{"compound": "ordered Mg0.25Hg0.5Zn0.25Te", "space_group": "Pm, no. 6", "system": "under 3 GPa pressure", "method": "DFT (PBEsol)", "lattice constant a [Å]": 7.601, "lattice constant b [Å]": 4.429, "lattice constant c [Å]": 7.717, "density [g/cm³]": 6.799, "mean distance to the nearest neighbour [Å]": 2.666, "mean distance from the Hg site to its 4 nearest neighbours [Å]": 2.755}
{"compound": "Co3Pd", "space_group": "Imm2, no. 44", "method": "DFT (PBEsol)", "lattice constant a [Å]": 2.568, "lattice constant b [Å]": 8.193, "lattice constant c [Å]": 4.394, "density [g/cm³]": 10.17, "mean distance to the nearest neighbour [Å]": 2.481, "shortest distance from Pd to its first shell of neighbours [Å]": 2.510}
{"compound": "Sr3TiV2O9", "space_group": "P-3m1", "method": "PBE+U", "lattice constant a [Å]": 5.610, "lattice constant c [Å]": 13.80}
{"compound": "MnNiP", "space_group": "P-62m, no. 189", "method": "DFT (PBE)", "lattice constant a [Å]": 5.860, "lattice constant c [Å]": 3.454, "density [g/cm³]": 7.013, "mean distance to the nearest neighbour [Å]": 2.260}
{"compound": "MoTiS4", "space_group": "P-3m1, no. 164", "system": "(0001) plane strained biaxially by +3%", "method": "PBE+D3(BJ)", "lattice constant a [Å]": 3.315, "lattice constant c [Å]": 23.43, "density [g/cm³]": 4.052, "mean distance to the nearest neighbour [Å]": 2.435, "shortest distance from S to its first shell of neighbours [Å]": 2.428, "longest distance from S to its first shell of neighbours [Å]": 2.439}
{"compound": "wurtzite beryllium selenide", "method": "DFT (PBEsol)", "lattice constant a [Å]": 3.619, "lattice constant c [Å]": 5.971, "density [g/cm³]": 4.314, "mean distance to the nearest neighbour [Å]": 2.221, "shortest distance from Be to its first shell of neighbours [Å]": 2.221, "longest distance from Be to its first shell of neighbours [Å]": 2.231, "lab value": "BeSe (sphalerite, F-43m): density = 4.315 g/cm³"}
{"compound": "SrB2MnO6", "space_group": "R-3, no. 148", "method": "PBE+U", "lattice constant a [Å]": 4.850, "lattice constant c [Å]": 16.64}
{"compound": "BaCo9P5", "space_group": "P63/mmc, no. 194", "method": "DFT (PBE)", "lattice constant a [Å]": 6.692, "lattice constant c [Å]": 9.993}
{"compound": "MoSeTe", "space_group": "P63mc", "method": "PBE+D3(BJ)", "lattice constant a [Å]": 3.386, "lattice constant c [Å]": 13.17, "density [g/cm³]": 7.683, "mean distance to the nearest neighbour [Å]": 2.596, "shortest distance from Te to its first shell of neighbours [Å]": 2.712, "longest distance from Te to its first shell of neighbours [Å]": 2.712}
{"compound": "Bi4TeSe", "space_group": "P-3m1", "method": "DFT (PBEsol)", "lattice constant a [Å]": 4.253, "lattice constant c [Å]": 24.27, "density [g/cm³]": 9.109, "mean distance to the nearest neighbour [Å]": 3.049}
{"compound": "PdNiIn3", "space_group": "P3m1", "system": "-0.75% uniaxial strain along [11-20]", "method": "DFT (PBEsol)", "lattice constant a [Å]": 4.443, "lattice constant c [Å]": 5.433, "density [g/cm³]": 9.163, "mean distance to the nearest neighbour [Å]": 2.679, "shortest distance from Ni to its first shell of neighbours [Å]": 2.634, "longest distance from Ni to its first shell of neighbours [Å]": 3.030}
{"compound": "ordered Mg0.5Zn0.5O", "space_group": "Pm, no. 6", "method": "DFT (PBE)", "lattice constant a [Å]": 5.232, "lattice constant b [Å]": 3.302, "lattice constant c [Å]": 11.37, "density [g/cm³]": 4.114, "mean distance to the nearest neighbour [Å]": 1.991, "β of the conventional cell [°]": 90.00}
{"compound": "ordered InGa0.5Al0.5O3", "space_group": "Cm, no. 8", "system": "(001) plane strained biaxially by -1%", "method": "DFT (PBEsol)", "lattice constant a [Å]": 12.15, "lattice constant b [Å]": 3.168, "lattice constant c [Å]": 5.980, "density [g/cm³]": 6.132, "mean distance to the nearest neighbour [Å]": 1.912, "shortest distance from In to its first shell of neighbours [Å]": 2.017}
{"compound": "Sr2TiSnO6", "space_group": "I4/m", "method": "DFT-LDA", "lattice constant a [Å]": 5.531, "lattice constant c [Å]": 7.967, "density [g/cm³]": 5.966, "mean distance to the nearest neighbour [Å]": 2.072}
{"compound": "ordered Mg0.4Zn0.6O", "space_group": "Cm, no. 8", "method": "r2SCAN meta-GGA", "lattice constant a [Å]": 10.67, "lattice constant b [Å]": 3.232, "lattice constant c [Å]": 7.891, "density [g/cm³]": 4.559, "mean distance to the nearest neighbour [Å]": 1.966, "β of the conventional cell [°]": 119.6}
{"compound": "ordered Ge0.6Sn0.4Se0.4Te0.6", "space_group": "I4mm, no. 107", "system": "under 2 GPa pressure", "method": "DFT (PBE)", "lattice constant a [Å]": 4.234, "lattice constant c [Å]": 30.40, "density [g/cm³]": 6.072, "mean distance to the nearest neighbour [Å]": 2.807}
{"compound": "ordered LiZnP0.5As0.5", "space_group": "R3m, no. 160", "method": "DFT (PBE)", "lattice constant a [Å]": 4.146, "lattice constant c [Å]": 20.30, "density [g/cm³]": 4.129, "mean distance to the nearest neighbour [Å]": 2.513, "shortest distance from Zn to its first shell of neighbours [Å]": 2.484, "longest distance from Zn to its first shell of neighbours [Å]": 2.935}
{"compound": "Cr2CoGa", "space_group": "Fm-3m, no. 225", "system": "under 3 GPa pressure", "method": "DFT (PBE)", "lattice constant a [Å]": 5.874, "density [g/cm³]": 7.625, "mean distance to the nearest neighbour [Å]": 2.543, "shortest distance from Co to its first shell of neighbours [Å]": 2.543, "longest distance from Co to its first shell of neighbours [Å]": 2.543, "change in volume [%]": -1.817}
{"compound": "ordered Na0.5Li0.5C", "space_group": "Imm2, no. 44", "method": "DFT (PBEsol)", "remark": "doubtful", "lattice constant a [Å]": 3.980}
{"compound": "MnFeIn4O8", "space_group": "F-43m, no. 216", "method": "DFT (PBEsol)", "remark": "not the ground state", "lattice constant a [Å]": 8.990, "density [g/cm³]": 6.382, "mean distance to the nearest neighbour [Å]": 2.080, "shortest distance from Fe to its first shell of neighbours [Å]": 2.020, "longest distance from Fe to its first shell of neighbours [Å]": 2.020}
{"compound": "Nd2FeAs2", "space_group": "Ibam, no. 72", "method": "DFT (PBE)", "lattice constant a [Å]": 6.231, "lattice constant b [Å]": 12.45, "lattice constant c [Å]": 6.058}
{"compound": "HfWMo2N4", "space_group": "C2/m, no. 12", "method": "r2SCAN meta-GGA", "lattice constant a [Å]": 12.48, "lattice constant b [Å]": 2.923, "lattice constant c [Å]": 5.009, "density [g/cm³]": 12.09, "mean distance to the nearest neighbour [Å]": 2.183, "β of the conventional cell [°]": 113.4}
{"compound": "ordered Sn0.5Ge0.5S0.5Se0.5", "system": "two-dimensional structure", "method": "DFT (PBEsol)", "lattice constant a [Å]": 3.936, "lattice constant b [Å]": 4.318, "mean distance to the nearest neighbour [Å]": 2.538, "height between the outermost atoms [Å]": 2.637}
{"compound": "ordered Si0.5Ge0.5", "space_group": "P3m1, no. 156", "system": "+3.6% [11-20] uniaxial strain", "method": "DFT (PBEsol)", "lattice constant a [Å]": 3.925, "lattice constant c [Å]": 12.79, "density [g/cm³]": 3.832, "mean distance to the nearest neighbour [Å]": 2.387, "shortest distance from Ge to its first shell of neighbours [Å]": 2.404, "longest distance from Ge to its first shell of neighbours [Å]": 2.472}
{"compound": "AgCuCl2", "space_group": "R-3m", "method": "DFT (PBEsol)", "lattice constant a [Å]": 3.581, "lattice constant c [Å]": 19.17, "density [g/cm³]": 5.670, "mean distance to the nearest neighbour [Å]": 2.555, "shortest distance from Cu to its first shell of neighbours [Å]": 2.492, "longest distance from Cu to its first shell of neighbours [Å]": 2.492}
{"compound": "RhIrO4", "space_group": "Cmmm, no. 65", "system": "under 16 GPa pressure", "method": "DFT (PBEsol)", "lattice constant a [Å]": 6.171, "lattice constant b [Å]": 6.208, "lattice constant c [Å]": 3.090, "density [g/cm³]": 10.08, "mean distance to the nearest neighbour [Å]": 1.907, "shortest distance from Ir to its first shell of neighbours [Å]": 1.893}
{"compound": "ordered Mg0.5Cd0.5S", "space_group": "P3m1, no. 156", "system": "+4.5% [11-20] uniaxial strain", "method": "DFT (PBE)", "lattice constant a [Å]": 4.101, "lattice constant c [Å]": 6.584, "density [g/cm³]": 3.372, "mean distance to the nearest neighbour [Å]": 2.495, "shortest distance from S to its first shell of neighbours [Å]": 2.474, "longest distance from S to its first shell of neighbours [Å]": 2.567}
{"compound": "B2 TiRu", "space_group": "Pm-3m, no. 221", "method": "DFT (PBEsol)", "lattice constant a [Å]": 3.045, "density [g/cm³]": 8.763, "mean distance to the nearest neighbour [Å]": 2.637, "shortest distance from Ru to its first shell of neighbours [Å]": 2.637, "longest distance from Ru to its first shell of neighbours [Å]": 2.637, "lab value": "a = 3.067 Å (B2)"}
{"compound": "MgZnSiO4", "space_group": "Imma, no. 74", "system": "+2.4% [010] uniaxial strain", "method": "r2SCAN meta-GGA", "lattice constant a [Å]": 5.674, "lattice constant b [Å]": 5.913, "lattice constant c [Å]": 8.021, "density [g/cm³]": 4.487, "mean distance to the nearest neighbour [Å]": 1.777, "shortest distance from Mg to its first shell of neighbours [Å]": 2.063}
{"compound": "Al3As2PO12", "space_group": "C2, no. 5", "system": "+1.6% [001] uniaxial strain", "method": "DFT (PBE)", "lattice constant a [Å]": 8.778, "lattice constant b [Å]": 5.131, "lattice constant c [Å]": 11.54, "density [g/cm³]": 2.900, "mean distance to the nearest neighbour [Å]": 1.668, "shortest distance from O to its first shell of neighbours [Å]": 1.538}
{"compound": "WGeO4", "space_group": "Pnna, no. 52", "system": "(010) plane strained biaxially by +0.5%", "method": "r2SCAN meta-GGA", "lattice constant a [Å]": 5.574, "lattice constant b [Å]": 11.39, "lattice constant c [Å]": 5.012, "density [g/cm³]": 6.689, "mean distance to the nearest neighbour [Å]": 1.864, "shortest distance from W to its first shell of neighbours [Å]": 1.805}
{"compound": "Co3Ni3Cd2N2", "space_group": "Pmmm, no. 47", "system": "+4.5% [100] uniaxial strain", "method": "DFT (PBEsol)", "lattice constant a [Å]": 3.899, "lattice constant b [Å]": 3.748, "lattice constant c [Å]": 7.601, "density [g/cm³]": 9.056, "mean distance to the nearest neighbour [Å]": 2.052, "shortest distance from N to its first shell of neighbours [Å]": 1.874}